Relaxed structures from a DFT study of these cases:
- N on O's site with added H near the interface of amorphous Al2O3 on amorphous In3GaZn2O8
- N on O's site near the interface of amorphous Al2O3 on amorphous In3GaZn2O8

They can include metastable forms and reference structures, such as a clean host or a free molecule. Learned potentials proposed many of the starting structures, and made any amorphous part.

A periodic cell (Al52Ga10HIn30NO157Zn20, charge +6), relaxed in r2SCAN:
271
Lattice="11 0 0 0 11 0 0 0 26.1985" pbc="T T T"
O 0.304 10.059 0.202
O 7.527 9.468 0.279
In 8.243 3.467 0.467
In 2.583 3.784 0.648
O 5.545 7.167 0.638
Zn 6.879 0.221 0.803
Zn 3.561 0.388 0.768
O 9.261 5.131 1.025
Ga 5.758 5.284 1.032
In 3.476 7.476 1.065
O 1.328 7.729 1.136
In 9.397 9.119 1.087
O 6.022 3.188 1.184
O 3.887 5.236 1.433
In 0.114 6.024 1.355
Zn 0.082 2.444 1.589
O 3.284 9.696 1.712
O 9.226 2.24 1.815
O 3.338 2.063 1.943
Zn 1.35 9.729 1.909
O 1.075 4.008 2.248
O 9.504 7.474 2.39
O 5.866 0.125 2.49
O 0.886 0.831 2.581
Zn 8.529 5.714 2.706
O 8.914 10.504 2.666
In 5.376 2.145 2.825
O 6.591 5.635 2.752
O 4.028 7.316 3.145
Zn 4.196 5.236 3.393
Ga 10.39 0.139 3.548
Ga 2.368 1.55 3.465
In 4.393 9.533 3.48
Zn 8.999 2.709 3.643
O 0.286 9.453 3.593
O 0.641 6.532 3.653
O 7.248 1.958 3.96
O 9.598 4.506 4.095
Ga 10.271 7.768 4.078
Zn 2.405 7.18 4.24
In 7.361 10.739 4.192
O 3.544 0.378 4.316
O 4.776 3.57 4.258
In 0.758 4.476 4.297
O 6.212 9.005 4.274
In 6.48 6.961 4.445
O 10.184 1.496 4.778
O 2.692 5.346 4.826
O 1.838 2.628 4.898
O 8.601 7.151 4.99
O 3.075 8.759 5.228
Zn 1.324 9.524 5.232
O 6.953 4.89 5.645
In 6.491 2.797 5.675
O 8.882 10.241 5.708
O 10.947 8.141 5.874
Zn 4.385 0.462 6.03
In 3.372 3.857 5.992
In 9.002 5.08 6.026
O 6.389 0.507 6.064
O 5.318 6.969 6.186
Zn 1.319 1.624 6.515
O 4.635 2.329 6.632
O 0.216 4.776 6.592
In 9.464 0.975 6.705
O 1.045 10.732 6.669
O 8.395 2.909 6.825
In 8.918 8.451 6.811
Zn 0.467 6.663 6.998
In 4.037 8.272 7.062
Zn 5.944 5.48 7.167
O 9.408 6.479 7.587
O 2.239 2.98 7.689
O 4.312 10.347 7.739
O 1.911 7.824 7.844
O 4.251 4.755 7.933
O 7.209 8.842 8
Ga 0.939 9.467 7.999
O 10.952 1.759 8.083
In 6.486 10.839 8.064
In 0.426 3.787 8.496
O 8.406 0.671 8.588
In 4.13 2.688 8.626
O 10.229 9.101 8.587
In 7.807 2.876 8.838
O 6.872 4.874 8.856
O 5.944 1.785 9.105
O 4.508 7.697 9.119
Zn 8.575 5.794 9.155
O 1.73 10.157 9.523
Zn 1.067 0.997 9.551
O 9.586 4.121 9.592
Zn 2.454 7.527 9.703
In 4.903 5.532 9.783
In 6.594 8.196 9.849
In 3.781 10.413 9.856
O 2.922 1.541 10.199
Ga 10.152 8.248 10.23
O 5.938 10.185 10.213
O 8.569 7.274 10.4
In 9.039 0.334 10.516
O 1.344 4.083 10.521
O 0.661 7.276 10.617
O 4.562 3.627 10.67
O 7.99 2.158 10.947
O 10.755 1.529 10.973
Zn 5.981 2.227 11.087
Ga 2.844 3.173 11.144
O 3.229 6.28 11.052
O 6.141 6.536 11.171
O 9.71 9.618 11.419
In 9.488 3.467 11.592
O 3.665 9.394 11.719
In 1.382 5.765 11.864
Zn 7.966 6.568 12.204
In 4.583 7.443 12.258
Zn 5.649 10.355 12.27
O 5.615 1.176 12.584
Ga 0.143 1.294 12.765
O 8.357 4.722 12.809
O 6.165 8.65 12.797
O 2.699 3.9 12.931
O 1.804 0.449 12.954
O 10.91 3.071 13.24
H 1.938 3.458 13.344
O 9.842 0.291 13.429
In 2.424 9.319 13.389
Ga 9.806 9.332 13.355
O 8.681 7.811 13.481
N 2.764 1.193 13.683
O 0.321 5.744 13.655
O 3.283 7.401 13.8
O 0.501 8.584 13.781
O 3.659 0.504 14.001
O 5.833 3.592 14.039
Ga 6.169 1.679 14.274
Zn 4.073 4.044 14.434
Al 7.588 4.115 14.353
O 7.92 2.32 14.524
Al 10.753 4.295 14.517
In 7.114 8.645 14.636
Al 0.529 7.11 14.801
O 6.553 10.687 14.781
O 9.201 9.707 15.175
In 9.101 0.82 15.388
O 9.277 4.434 15.45
O 7.149 5.595 15.38
O 2.853 9.302 15.464
O 1.513 0.908 15.748
O 4.003 5.634 15.716
Al 3.516 7.548 15.671
O 0.889 4.1 15.846
O 1.845 6.722 15.869
O 10.176 7.108 15.939
O 5.514 7.632 15.878
O 5.39 1.546 16.074
O 3.1 3.276 16.188
Al 8.678 6.141 16.227
Al 2.373 5.045 16.387
Al 5.654 5.794 16.373
Al 1.795 10.343 16.354
Al 6.198 0.037 16.48
Al 1.183 2.422 16.505
Al 9.707 8.746 16.533
O 10.312 2.139 16.576
O 8.043 7.974 16.732
O 7.876 0.232 17.041
O 0.268 9.6 16.97
Al 4.552 2.739 17.055
Al 9.407 3.528 17.238
O 5.599 4.144 17.255
O 5.424 9.728 17.339
Al 6.4 8.145 17.504
O 8.72 5.162 17.743
O 3.583 7.774 17.685
O 7.858 2.843 17.885
O 6.39 6.338 18.007
O 2.633 10.498 17.981
Al 7.056 4.44 18.225
O 2.212 5.241 18.157
Al 3.988 9.378 18.294
O 1.391 2.421 18.368
Al 7.806 1.203 18.495
O 4.081 1.973 18.557
Al 0.665 9.613 18.721
Al 2.518 6.894 18.805
O 10.292 3.513 18.949
Al 2.509 1.091 18.98
O 1.226 8.029 19.142
O 6.315 0.566 19.161
Al 1.006 4.382 19.189
O 6.682 8.51 19.235
O 10.006 9.131 19.257
O 9.277 0.918 19.429
Al 10.828 1.823 19.425
O 10.968 5.79 19.449
O 0.805 0.214 19.483
Al 7.084 6.808 19.744
O 7.383 4.737 19.933
Al 9.308 5.074 19.852
Al 10.529 7.462 19.941
O 8.811 6.837 19.985
Al 4.995 1.527 20.082
O 4.361 9.362 20.069
Al 6.243 9.957 20.307
Al 9.353 10.371 20.327
O 3.334 6.695 20.361
O 3.229 0.896 20.579
O 1.846 4.215 20.788
O 5.812 6.378 20.892
O 5.861 2.804 21.005
O 0.472 1.944 21.107
O 7.843 10.2 21.073
Al 4.687 7.738 21.207
O 5.46 0.327 21.404
Al 6.045 4.622 21.372
O 9.746 4.628 21.526
O 1.96 9.802 21.522
Al 0.902 0.229 21.551
Al 2.885 5.479 21.561
O 10.987 7.486 21.634
Al 3.701 10.406 21.574
O 10.338 10.455 21.746
O 6.015 8.789 21.886
Al 1.341 3.076 22.089
O 4.29 4.588 22.178
Al 6.459 1.634 22.373
Al 1.572 8.163 22.373
Al 10.983 5.756 22.47
O 3.523 8.231 22.515
O 8.127 2.269 22.691
O 1.767 6.283 22.654
Al 7.388 9.547 22.667
O 7.11 4.847 22.837
Al 8.758 4.104 22.945
O 2.742 2.493 23.029
O 0.528 4.044 23.26
O 3.888 10.887 23.344
O 1.006 0.566 23.371
O 8.831 8.856 23.447
Al 10.272 9.937 23.424
O 6.893 0.06 23.544
Al 4.118 3.467 23.552
O 5.539 2.411 23.711
O 9.699 5.856 23.71
O 0.653 8.855 23.84
Al 2.628 0.944 23.905
O 4.907 6.378 24.093
Al 4.076 7.872 24.168
Al 8.576 1.581 24.287
Al 6.477 5.739 24.252
Al 9.154 7.34 24.421
Al 5.325 10.775 24.389
O 9.792 0.298 24.534
O 9.292 3.357 24.588
O 5.338 9.053 24.783
Al 0.03 3.83 24.933
O 7.473 7.086 24.865
Al 0.477 0.593 25.332
O 3.988 3.394 25.333
O 2.745 8.037 25.294
O 2.285 0.63 25.562
Al 5.677 2.598 25.605
O 6.556 4.576 25.587
Al 0.96 8.409 25.6
O 7.452 1.763 25.67
O 0.365 2.31 25.834
O 10.211 7.748 25.773
Al 6.503 8.211 25.838
O 5.155 0.761 25.858
O 1.006 4.931 25.914

A periodic cell (Al52Ga10HIn30NO157Zn20, charge +5, net moment 1 μB), relaxed in r2SCAN:
271
Lattice="11 0 0 0 11 0 0 0 26.1985" pbc="T T T"
O 0.313 10.058 0.208
O 7.534 9.465 0.283
In 8.246 3.462 0.484
In 2.585 3.765 0.663
O 5.549 7.164 0.652
Zn 6.89 0.218 0.816
Zn 3.57 0.372 0.774
O 9.269 5.122 1.04
Ga 5.761 5.279 1.049
In 3.473 7.465 1.071
O 1.325 7.721 1.14
In 9.4 9.11 1.102
O 6.022 3.171 1.194
O 3.889 5.224 1.437
In 0.126 6.006 1.384
Zn 0.082 2.42 1.606
O 3.287 9.685 1.719
O 9.224 2.226 1.825
O 3.339 2.044 1.947
Zn 1.352 9.723 1.921
O 1.077 3.985 2.261
O 9.502 7.462 2.398
O 5.875 0.109 2.495
O 0.885 0.806 2.599
Zn 8.537 5.696 2.73
O 8.917 10.492 2.68
In 5.377 2.128 2.843
O 6.597 5.62 2.762
O 4.012 7.296 3.144
Zn 4.185 5.223 3.403
Ga 2.375 1.527 3.474
In 4.393 9.508 3.494
Ga 10.392 0.111 3.581
O 0.634 6.5 3.647
O 0.288 9.427 3.603
Zn 8.997 2.678 3.661
O 7.243 1.94 3.978
O 9.591 4.479 4.107
Ga 10.267 7.739 4.09
In 7.359 10.716 4.213
O 3.574 0.37 4.315
O 4.774 3.562 4.261
In 0.75 4.443 4.322
Zn 2.396 7.158 4.252
O 6.216 8.974 4.278
In 6.484 6.926 4.475
O 10.181 1.472 4.801
O 2.679 5.325 4.832
O 1.839 2.601 4.898
O 8.599 7.116 4.993
O 3.079 8.738 5.227
Zn 1.321 9.485 5.247
In 6.492 2.766 5.707
O 6.951 4.859 5.683
O 8.9 10.212 5.709
O 10.946 8.097 5.875
In 3.378 3.847 6.003
Zn 4.386 0.438 6.053
O 6.399 0.484 6.081
In 9.002 5.027 6.057
O 5.278 6.903 6.176
Zn 1.325 1.598 6.53
O 4.631 2.31 6.641
O 0.191 4.727 6.607
In 9.466 0.939 6.739
O 1.071 10.695 6.685
O 8.399 2.873 6.846
In 8.911 8.417 6.822
Zn 0.448 6.612 7.02
In 4.038 8.239 7.072
Zn 5.942 5.46 7.216
O 2.227 2.994 7.645
O 9.391 6.447 7.598
O 4.313 10.311 7.728
O 1.905 7.768 7.819
O 4.249 4.73 7.972
O 7.185 8.798 7.972
Ga 0.934 9.408 7.994
O 10.971 1.699 8.098
In 6.489 10.812 8.089
In 0.451 3.725 8.547
O 8.412 0.634 8.619
In 4.099 2.664 8.644
O 10.221 9.05 8.577
In 7.806 2.852 8.862
O 6.865 4.844 8.891
O 5.945 1.775 9.103
O 4.503 7.677 9.111
Zn 8.577 5.76 9.182
Zn 1.045 0.877 9.578
O 9.606 4.099 9.606
O 1.727 10.005 9.557
Zn 2.408 7.544 9.704
In 6.568 8.144 9.831
In 4.846 5.467 9.851
In 3.783 10.395 9.854
O 2.927 1.435 10.003
Ga 10.138 8.21 10.233
O 5.956 10.147 10.193
O 8.539 7.257 10.404
In 9.021 0.328 10.576
O 1.386 3.939 10.573
O 0.609 7.166 10.576
O 4.488 3.536 10.728
O 10.752 1.505 10.979
O 7.99 2.163 10.957
O 3.214 6.333 11.04
Zn 5.968 2.208 11.091
O 6.109 6.495 11.183
Ga 2.818 2.927 11.293
O 9.718 9.589 11.419
In 9.508 3.442 11.614
In 1.404 5.686 11.844
O 3.743 9.46 11.77
Zn 7.955 6.573 12.224
In 4.572 7.46 12.268
Zn 5.682 10.312 12.27
O 5.747 1.119 12.583
O 1.86 0.451 12.768
Ga 0.215 1.271 12.779
N 2.928 1.553 12.776
O 8.371 4.719 12.82
O 6.226 8.597 12.769
O 2.662 4.185 12.991
O 10.91 3.059 13.257
O 9.858 0.302 13.411
H 1.936 3.703 13.421
Ga 9.832 9.34 13.357
In 2.454 9.458 13.418
O 8.719 7.807 13.5
O 0.293 5.772 13.637
O 3.291 7.5 13.812
O 0.539 8.637 13.794
O 3.434 1.712 13.883
O 5.849 3.603 14.055
Ga 6.156 1.69 14.274
Zn 4.06 3.998 14.413
Al 7.594 4.116 14.361
Al 10.752 4.318 14.504
O 7.919 2.32 14.554
In 7.133 8.643 14.63
Al 0.552 7.132 14.77
O 6.516 10.652 14.783
O 9.213 9.731 15.176
In 9.145 0.846 15.383
O 7.165 5.609 15.387
O 9.287 4.443 15.463
O 2.922 9.379 15.476
O 1.496 0.937 15.732
O 4.013 5.654 15.71
Al 3.532 7.584 15.658
O 0.9 4.133 15.828
O 1.86 6.761 15.861
O 10.2 7.122 15.929
O 5.533 7.648 15.89
O 5.386 1.547 16.077
Al 8.7 6.158 16.225
O 3.086 3.303 16.253
Al 1.818 10.395 16.34
Al 2.385 5.078 16.377
Al 5.659 5.805 16.364
Al 6.202 0.039 16.466
Al 1.225 2.456 16.489
Al 9.735 8.758 16.517
O 10.332 2.16 16.6
O 8.07 7.986 16.743
O 7.88 0.258 17.024
O 0.295 9.613 16.963
Al 4.56 2.752 17.058
Al 9.419 3.549 17.235
O 5.61 4.156 17.256
O 5.447 9.743 17.365
Al 6.421 8.157 17.507
O 3.587 7.801 17.688
O 8.737 5.185 17.752
O 7.871 2.866 17.893
O 6.401 6.35 18.013
O 2.644 10.529 17.987
Al 7.067 4.463 18.221
O 2.21 5.272 18.153
Al 3.996 9.402 18.29
O 1.401 2.445 18.382
Al 7.82 1.22 18.481
O 4.102 1.988 18.569
Al 0.678 9.631 18.71
Al 2.525 6.917 18.801
Al 2.523 1.116 18.983
O 10.3 3.536 18.959
O 6.34 0.584 19.177
Al 1.02 4.396 19.185
O 1.237 8.052 19.155
O 6.695 8.518 19.245
O 10.02 9.148 19.259
O 9.288 0.932 19.424
Al 10.84 1.841 19.416
O 0.816 0.227 19.493
O 10.985 5.806 19.467
Al 7.095 6.815 19.747
Al 9.323 5.087 19.849
O 7.389 4.754 19.936
Al 10.54 7.481 19.945
O 8.823 6.85 19.995
Al 5.015 1.545 20.084
O 4.37 9.38 20.073
Al 6.256 9.972 20.303
Al 9.365 10.389 20.323
O 3.345 6.707 20.358
O 3.237 0.919 20.587
O 1.859 4.224 20.79
O 5.823 6.393 20.904
O 5.873 2.818 21.018
O 0.476 1.956 21.11
O 7.856 10.21 21.077
Al 4.693 7.754 21.204
O 5.469 0.343 21.409
Al 6.057 4.636 21.376
Al 0.912 0.24 21.545
O 9.751 4.638 21.531
O 1.978 9.815 21.536
Al 2.894 5.491 21.558
O 10.994 7.503 21.643
Al 3.715 10.432 21.57
O 10.349 10.464 21.747
O 6.017 8.806 21.892
Al 1.348 3.087 22.09
O 4.298 4.6 22.184
Al 6.466 1.645 22.381
Al 1.583 8.172 22.377
Al 10.986 5.766 22.469
O 3.531 8.216 22.524
O 8.136 2.275 22.701
O 1.77 6.286 22.652
Al 7.396 9.557 22.665
O 7.118 4.852 22.85
O 2.75 2.504 23.035
Al 8.769 4.114 22.953
O 0.532 4.047 23.267
O 3.897 10.893 23.346
O 1.015 0.575 23.373
O 8.837 8.862 23.448
Al 10.281 9.94 23.423
O 6.897 0.062 23.55
Al 4.125 3.478 23.559
O 5.547 2.421 23.72
O 9.702 5.865 23.712
O 0.662 8.861 23.847
Al 2.637 0.951 23.906
O 4.909 6.366 24.122
Al 4.079 7.862 24.176
Al 8.588 1.587 24.295
Al 6.483 5.735 24.269
Al 9.154 7.347 24.423
Al 5.332 10.769 24.393
O 9.801 0.3 24.536
O 9.3 3.362 24.598
O 5.338 9.047 24.792
Al 0.04 3.826 24.943
O 7.475 7.088 24.871
Al 0.488 0.589 25.335
O 3.992 3.389 25.342
O 2.746 8.03 25.3
O 2.296 0.629 25.563
Al 5.68 2.59 25.615
O 6.565 4.574 25.605
Al 0.96 8.407 25.608
O 7.46 1.761 25.676
O 0.37 2.303 25.845
O 10.208 7.757 25.773
Al 6.504 8.209 25.85
O 5.162 0.754 25.861
O 1.013 4.924 25.929

A periodic cell (Al52Ga10HIn30NO157Zn20, charge +6), relaxed in r2SCAN:
271
Lattice="11 0 0 0 11 0 0 0 26.1985" pbc="T T T"
O 0.315 10.037 0.217
O 7.543 9.456 0.285
In 8.255 3.458 0.487
In 2.595 3.782 0.657
O 5.564 7.153 0.656
Zn 6.903 0.207 0.824
Zn 3.573 0.371 0.78
O 9.252 5.123 1.07
Ga 5.771 5.272 1.055
In 3.493 7.464 1.085
In 9.408 9.103 1.093
O 6.032 3.181 1.201
O 1.342 7.71 1.155
O 3.895 5.234 1.444
In 0.111 6.014 1.376
Zn 0.103 2.445 1.59
O 3.297 9.683 1.729
O 9.253 2.219 1.817
O 3.345 2.059 1.936
Zn 1.363 9.702 1.923
O 1.085 4.005 2.267
O 9.502 7.467 2.405
O 5.882 0.102 2.507
O 0.901 0.816 2.568
Zn 8.507 5.724 2.741
O 8.907 10.493 2.664
In 5.377 2.126 2.833
O 6.571 5.633 2.801
O 4.034 7.308 3.174
Zn 4.212 5.236 3.403
Ga 10.396 0.136 3.518
Ga 2.37 1.552 3.455
In 4.401 9.532 3.501
Zn 9.014 2.704 3.642
O 0.278 9.444 3.597
O 0.638 6.524 3.675
O 7.258 1.97 3.942
O 9.591 4.5 4.119
Ga 10.259 7.757 4.093
In 7.369 10.731 4.204
O 3.576 0.41 4.303
O 4.777 3.562 4.253
In 0.754 4.47 4.318
Zn 2.403 7.177 4.257
O 6.2 8.998 4.338
In 6.455 6.948 4.526
O 10.186 1.471 4.763
O 2.695 5.346 4.848
O 1.835 2.615 4.892
O 8.587 7.132 5.007
O 3.057 8.78 5.227
Zn 1.292 9.512 5.248
In 6.521 2.816 5.665
O 6.922 4.914 5.725
O 8.863 10.219 5.741
O 10.925 8.122 5.883
Zn 4.407 0.539 6.011
O 6.407 0.547 6.035
In 3.374 3.84 5.981
In 8.997 5.056 6.055
O 5.293 6.976 6.291
Zn 1.335 1.601 6.521
O 0.211 4.752 6.621
In 9.519 0.947 6.702
O 4.686 2.397 6.66
O 0.977 10.713 6.686
O 8.432 2.9 6.802
In 8.91 8.425 6.834
Zn 0.46 6.633 6.994
In 4.019 8.345 7.071
Zn 5.893 5.456 7.26
O 2.263 2.968 7.637
O 9.384 6.454 7.61
O 4.335 10.444 7.69
O 1.893 7.792 7.814
O 7.173 8.854 7.987
Ga 0.911 9.43 8.015
In 6.51 10.869 8.023
O 10.979 1.754 8.089
O 4.234 4.782 8.107
In 0.477 3.766 8.538
O 8.446 0.652 8.584
O 10.218 9.031 8.624
In 4.097 2.656 8.658
In 7.879 2.84 8.819
O 6.895 4.82 8.928
O 5.987 1.787 9.024
Zn 8.597 5.759 9.2
O 4.362 8.114 9.229
O 1.715 10.107 9.529
Zn 1.102 0.967 9.558
O 9.582 4.064 9.63
Zn 2.423 7.397 9.653
In 6.601 8.224 9.837
In 3.787 10.248 9.793
In 4.987 5.354 9.967
O 2.947 1.488 10.152
Ga 10.213 8.149 10.269
O 6.041 10.248 10.29
O 8.571 7.256 10.42
In 9.092 0.248 10.503
O 1.438 4 10.465
O 0.693 7.125 10.643
O 4.618 3.465 10.767
O 10.773 1.466 10.956
O 7.985 2.047 10.993
Zn 6.061 2.155 10.964
O 3.307 6.272 11.01
O 6.12 6.624 11.164
Ga 2.849 3.031 11.288
O 9.787 9.548 11.423
In 9.42 3.438 11.635
O 3.714 9.576 11.842
In 1.513 5.593 11.929
Zn 7.964 6.594 12.232
In 4.524 7.521 12.237
Zn 5.631 10.283 12.231
O 5.453 1.23 12.646
Ga 0.104 1.238 12.752
O 8.221 4.717 12.773
N 4.08 1.484 12.89
O 2.673 3.971 12.884
O 6.132 8.639 12.905
O 10.733 3.005 13.248
O 1.653 0.439 13.282
O 9.688 0.292 13.36
Ga 9.785 9.337 13.361
In 2.331 9.39 13.395
O 8.645 7.836 13.517
O 0.294 5.727 13.648
O 3.216 7.43 13.77
O 0.461 8.579 13.816
O 3.879 1.547 14.046
O 5.804 3.571 14.159
Zn 4.026 4.234 14.193
H 1.73 0.736 14.269
Al 7.593 4.137 14.373
Al 10.798 4.252 14.497
Ga 6.175 1.742 14.591
O 7.918 2.34 14.59
In 7.111 8.688 14.707
Al 0.522 7.08 14.79
O 6.457 10.767 14.852
O 9.199 9.73 15.201
In 9.142 0.833 15.392
O 9.293 4.447 15.417
O 7.15 5.595 15.406
O 2.904 9.341 15.448
Al 3.508 7.559 15.647
O 1.615 0.917 15.75
O 4.003 5.613 15.675
O 0.871 4.115 15.88
O 1.852 6.726 15.865
O 5.5 7.62 15.901
O 10.185 7.12 15.956
Al 8.701 6.135 16.218
O 5.422 1.562 16.32
O 3.039 3.265 16.336
Al 2.373 5.039 16.389
Al 5.643 5.785 16.381
Al 1.851 10.343 16.388
Al 1.277 2.452 16.524
Al 9.726 8.755 16.545
Al 6.211 0.03 16.623
O 10.364 2.129 16.566
O 8.043 7.992 16.734
O 0.299 9.618 16.978
O 7.918 0.226 17.065
Al 4.507 2.794 17.169
Al 9.45 3.53 17.219
O 5.588 4.17 17.305
O 5.435 9.685 17.388
Al 6.412 8.117 17.536
O 8.75 5.161 17.734
O 3.568 7.769 17.695
O 7.89 2.846 17.868
O 6.416 6.333 18.021
O 2.67 10.509 18.01
Al 7.086 4.443 18.221
O 2.216 5.246 18.167
Al 3.991 9.352 18.331
O 1.39 2.395 18.408
Al 7.83 1.218 18.511
O 4.063 2.015 18.669
Al 0.663 9.604 18.735
Al 2.519 6.886 18.824
Al 2.517 1.085 19.041
O 10.304 3.509 18.956
O 6.324 0.559 19.151
Al 1.025 4.37 19.2
O 1.23 8.025 19.161
O 6.706 8.491 19.264
O 10.005 9.122 19.26
Al 10.842 1.82 19.442
O 0.815 0.194 19.511
O 9.29 0.92 19.453
O 10.991 5.777 19.478
Al 7.105 6.787 19.764
O 7.406 4.718 19.936
Al 9.332 5.053 19.865
O 8.83 6.817 20
Al 10.54 7.449 19.957
Al 5.009 1.51 20.128
O 4.379 9.335 20.097
Al 6.261 9.936 20.329
Al 9.366 10.366 20.34
O 3.349 6.684 20.376
O 3.228 0.852 20.639
O 1.866 4.197 20.8
O 5.83 6.353 20.908
O 5.893 2.78 21.037
O 0.486 1.929 21.125
O 7.859 10.194 21.091
Al 4.711 7.714 21.228
O 5.486 0.303 21.419
Al 6.068 4.599 21.386
O 9.762 4.607 21.542
O 1.962 9.766 21.54
Al 0.924 0.209 21.557
Al 2.903 5.461 21.57
Al 3.708 10.352 21.61
O 10.995 7.47 21.653
O 10.354 10.441 21.757
O 6.042 8.765 21.907
Al 1.358 3.061 22.103
O 4.307 4.566 22.19
Al 6.485 1.611 22.401
Al 1.58 8.143 22.389
Al 10.997 5.74 22.48
O 3.548 8.233 22.53
O 8.15 2.254 22.718
O 1.786 6.27 22.662
Al 7.41 9.534 22.685
O 7.128 4.83 22.854
O 2.754 2.477 23.049
Al 8.776 4.092 22.965
O 0.548 4.033 23.272
O 1.022 0.537 23.383
Al 10.297 9.93 23.438
O 3.908 10.868 23.366
O 8.855 8.848 23.465
O 6.909 0.043 23.565
Al 4.134 3.447 23.565
O 5.554 2.391 23.732
O 9.713 5.841 23.722
Al 2.642 0.922 23.916
O 0.666 8.832 23.859
O 4.924 6.369 24.098
Al 4.092 7.862 24.185
Al 8.6 1.573 24.313
Al 6.492 5.726 24.266
Al 9.172 7.326 24.431
Al 5.343 10.762 24.413
O 9.812 0.287 24.555
O 9.312 3.348 24.612
O 5.349 9.04 24.806
Al 0.051 3.816 24.943
O 7.489 7.075 24.875
O 4.004 3.386 25.347
O 2.76 8.018 25.311
Al 0.496 0.574 25.351
O 2.301 0.601 25.572
Al 5.691 2.587 25.623
O 6.571 4.567 25.604
Al 0.975 8.387 25.617
O 7.468 1.752 25.691
O 0.397 2.297 25.84
O 10.226 7.721 25.791
O 5.172 0.75 25.88
O 1.007 4.923 25.933
Al 6.519 8.196 25.852
